compound & space group & system & method & remark & result \\
\hline
tetragonal TaRhCo$_2$ & P4/mmm & -2% biaxial strain in the (100) plane & PBEsol & - & DOS within ~0.2 eV of E$_F$ 0.867 states/eV per atom; average Fermi velocity 3.068 10⁵ m/s; E$_{strain}$ 14.23 meV/atom; mean in-plane stress (negative in compression) -9.113 GPa \\
trigonal Nb$_2$Mo$_2$CN$_3$ & P3m1 & -1.2% uniaxial strain along [0001] & r2SCAN & - & DOS within ~0.2 eV of E$_F$ 0.387 states/eV per atom; E$_{strain}$ 2.839 meV/atom; uniaxial stress σ (positive in tension) -6.858 GPa \\
monoclinic HfTaV$_2$C$_4$ & C2/m & +1.5% uniaxial strain along [100] & r2SCAN & doubtful: the average over energy may be far from the value at the Fermi level itself, and can even change the other way & DOS within ~0.2 eV of E$_F$ 0.418 states/eV per atom \\
tetragonal Pb$_3$HgSe$_4$ & P4/mmm & - & LDA (VWN) & - & DOS within ~0.2 eV of E$_F$ 0.182 states/eV per atom \\
tetragonal ZrMn$_2$Zn$_3$ & P4/mmm & - & optB86b-vdW & not the ground state & DOS within ~0.2 eV of E$_F$ 0.581 states/eV per atom; spin polarization near E$_F$ 8.59 %; maximum local spin moment 2.997 Bohr magnetons \\
monoclinic CoPdNi$_2$Si$_4$ & Pm & - & r2SCAN & - & DOS within ~0.2 eV of E$_F$ 0.246 states/eV per atom \\
hexagonal Y$_3$CuAg$_2$Sn$_3$ & P$\bar{6}$2m & on the lattice of Y3CuAg2Al3 & r2SCAN & - & DOS within ~0.2 eV of E$_F$ 0.517 states/eV per atom \\
monoclinic SnVS$_3$Se & Pm & - & BEEF-vdW & - & DOS within ~0.2 eV of E$_F$ 0.518 states/eV per atom; spin polarization near E$_F$ 72.20 %; maximum local spin moment 1.083 Bohr magnetons \\
Ti2AlN & P63/mmc & +1.5% biaxial strain in the (11-20) plane & MS2 & - & DOS within ~0.2 eV of E$_F$ 0.448 states/eV per atom \\
A15 Cr$_3$Pt & Pm$\bar{3}$n & - & WC & - & DOS within ~0.2 eV of E$_F$ 1.430 states/eV per atom \\
monoclinic PtAuO$_2$ & P2/m & - & PBEsol & - & DOS within ~0.2 eV of E$_F$ 0.402 states/eV per atom \\
hexagonal TiS$_2$ & P6$_3$/mmc & - & MS-PBEl & - & DOS within ~0.2 eV of E$_F$ 0.188 states/eV per atom \\